Relaxed structures from a DFT study of the etch step (*N)2(*NH)SiF + HF(g) → (*N)(*NH)SiF2 + *NH (HF breaking the Si-N back bond (to *N), with a neighbouring group of the surface as the proton's relay) on amorphous Si3N4 with 4.3 NH2 and 4.3 NH per nm²

They can include metastable forms, forms that only their symmetry keeps from distorting, and reference structures, such as a clean host or a free molecule. Many lattices were held, and may come from another functional. Learned potentials proposed many of the starting structures, and made any amorphous part.

A slab (2 F, 27 H, 45 N and 31 Si atoms), relaxed in r2SCAN+rVV10 with the first 39 atoms held:
105
Lattice="10.7284 0 0 0.5929 10.8538 0 0 0 25" pbc="T T F"
H 2.188 4.547 6
H 5.754 2.33 6.18
H 10.494 4.261 6.169
H 3.997 7.335 6.398
H 6.981 8.052 6.418
H 3.483 2.948 6.589
H 6.258 10.457 6.727
H 5.228 4.859 6.786
Si 1.007 4.577 6.898
H 1.956 8.568 7.009
H 10.335 1.802 7.179
N 3.734 6.919 7.282
Si 5.192 1.868 7.478
N 3.711 2.662 7.536
N 8.811 6.255 7.483
H 2.967 10.382 7.474
N 5.474 0.144 7.553
H 8.732 0.884 7.606
H 11.187 8.916 7.608
N 0.959 6.191 7.706
Si 7.428 7.49 7.714
N 8.138 0.096 7.828
Si 4.791 5.75 7.882
Si 2.231 7.385 7.867
N 10.335 8.554 8.019
N 1.193 3.546 8.275
Si 10.277 6.88 8.401
N 3.258 10.443 8.433
Si 10.619 2.415 8.501
N 6.178 6.616 8.522
Si 6.697 0.455 8.707
N 6.376 2.136 8.839
Si 2.889 3.427 8.774
Si 9.291 9.658 8.783
Si 8.696 4.95 8.914
N 7.897 8.588 8.904
N 9.094 3.269 8.985
N 3.942 4.813 9.137
N 2.371 7.853 9.543
Si 2.228 0.791 9.616
N 0.515 1.138 9.569
Si 3.462 9.255 9.633
Si 7.532 3.033 9.787
N 9.8 5.949 9.78
N 7.255 4.734 9.864
N 3.073 2.245 10.012
Si 6.626 8.901 10.038
N 4.955 8.637 10.054
Si 6.422 6.192 10.214
N 7.044 10.533 10.343
N 9.601 10.562 10.326
Si 3.945 5.047 10.837
N 3.319 10.533 10.814
Si 10.497 0.275 10.926
Si 1.954 7.044 11.098
N 7.028 7.577 11.085
N 8.091 2.532 11.331
N 2.33 5.326 11.294
N 5.014 6.251 11.254
Si 10.029 5.742 11.443
Si 8.345 10.388 11.497
N 4.663 3.718 11.617
Si 4.67 7.903 11.644
N 0.892 9.66 11.619
Si 3.626 2.409 11.656
N 11.088 7.052 11.715
N 10.592 4.147 11.838
H 7.341 2.447 12.004
N 2.986 7.965 12.169
N 10.52 1.357 12.305
Si 9.54 2.816 12.282
N 8.884 8.895 12.339
Si 4.162 10.584 12.301
N 4.513 1.131 12.372
Si 1.482 4.268 12.427
Si 10.545 8.553 12.378
H 5.12 3.98 12.482
N 8.719 6.028 12.508
N 2.223 2.699 12.623
Si 7.879 7.504 12.554
N 5.191 9.233 12.66
N 7.262 0.394 12.925
Si 2.012 9.291 12.883
H 8.611 5.3 13.219
Si 1.262 1.399 13.309
Si 5.8 1.065 13.445
N 2.8 10.737 13.383
H 7.852 0.117 13.706
H 5.233 9.014 13.651
N 8.929 3.273 13.835
N 0.717 8.73 13.876
F 6.056 2.562 13.975
N 1.425 4.915 14.033
N 7.006 7.501 14.039
H 0.85 5.744 14.128
H 8.089 2.82 14.168
H 2.326 5.108 14.457
H 9.646 3.193 14.552
H 7.116 6.687 14.627
H 0.79 8.029 14.599
H 7.035 8.338 14.605
F 5.398 0.302 14.789
N 0.825 1.882 14.889
H 1.277 2.708 15.257
H 0.676 1.179 15.597

A slab (2 F, 27 H, 45 N and 31 Si atoms), relaxed in r2SCAN+rVV10 with the first 39 atoms held:
105
Lattice="10.7284 0 0 0.5929 10.8538 0 0 0 25" pbc="T T F"
H 2.188 4.547 6
H 5.754 2.33 6.18
H 10.494 4.261 6.169
H 3.997 7.335 6.398
H 6.981 8.052 6.418
H 3.483 2.948 6.589
H 6.258 10.457 6.727
H 5.228 4.859 6.786
Si 1.007 4.577 6.898
H 1.956 8.568 7.009
H 10.335 1.802 7.179
N 3.734 6.919 7.282
Si 5.192 1.868 7.478
N 3.711 2.662 7.536
N 8.811 6.255 7.483
H 2.967 10.382 7.474
N 5.474 0.144 7.553
H 8.732 0.884 7.606
H 11.187 8.916 7.608
N 0.959 6.191 7.706
Si 7.428 7.49 7.714
N 8.138 0.096 7.828
Si 4.791 5.75 7.882
Si 2.231 7.385 7.867
N 10.335 8.554 8.019
N 1.193 3.546 8.275
Si 10.277 6.88 8.401
N 3.258 10.443 8.433
Si 10.619 2.415 8.501
N 6.178 6.616 8.522
Si 6.697 0.455 8.707
N 6.376 2.136 8.839
Si 2.889 3.427 8.774
Si 9.291 9.658 8.783
Si 8.696 4.95 8.914
N 7.897 8.588 8.904
N 9.094 3.269 8.985
N 3.942 4.813 9.137
N 2.371 7.853 9.543
Si 2.269 0.797 9.615
N 0.549 1.145 9.558
Si 3.481 9.26 9.631
Si 7.495 3.038 9.818
N 9.799 5.953 9.785
N 7.269 4.742 9.883
N 3.092 2.263 9.994
N 4.978 8.63 9.994
Si 6.635 8.922 10.038
Si 6.423 6.203 10.219
N 7.105 10.537 10.342
N 9.648 10.542 10.305
Si 3.921 5.088 10.827
N 3.426 10.561 10.807
Si 10.534 0.272 10.891
Si 1.963 7.06 11.111
N 7.02 7.6 11.102
N 5.007 6.281 11.243
N 2.305 5.332 11.31
N 7.774 2.462 11.442
Si 10.005 5.761 11.455
Si 8.437 10.34 11.504
Si 3.642 2.456 11.623
N 4.659 3.786 11.624
Si 4.706 7.945 11.612
N 0.967 9.688 11.601
N 11.098 7.061 11.727
N 10.486 4.122 11.864
N 3.036 7.994 12.139
N 4.729 1.265 12.219
N 10.488 1.362 12.259
Si 9.425 2.755 12.26
N 8.963 8.881 12.349
Si 4.364 10.697 12.267
Si 6.428 1.73 12.445
Si 1.419 4.268 12.428
Si 10.637 8.576 12.405
H 4.999 4.081 12.534
N 8.678 6.023 12.494
Si 7.919 7.527 12.539
N 2.217 2.71 12.562
N 5.26 9.279 12.589
Si 2.132 9.358 12.838
N 7.375 0.397 12.892
Si 1.289 1.407 13.24
N 2.928 10.827 13.316
H 8.897 5.683 13.453
H 5.762 9.099 13.457
F 6.288 2.744 13.698
H 7.812 10.667 13.703
N 0.852 8.791 13.863
N 9.049 2.983 14.005
N 1.324 4.885 14.015
N 7.086 7.705 14.052
H 8.133 2.652 14.293
H 9.18 4.054 14.439
H 0.442 5.203 14.419
H 6.596 6.875 14.372
H 9.779 2.433 14.511
H 2.135 5.277 14.472
H 0.954 8.058 14.553
N 0.791 1.823 14.842
H 7.725 7.966 14.797
F 9.385 5.219 14.946
H 1.201 2.685 15.188
H 0.873 1.083 15.528
